DFT results

We ran r2SCAN on an ordered substitutional alloy with Fe occupying 1/8 of the Ga sites in GaN in P63mc (wurtzite-type, modeled with an uncharged Ga7FeN8 cell in space group P3m1) (remark: good to about 1 Å³) and found that its volume change per Fe atom (from the pure host) is 0.8 Å³.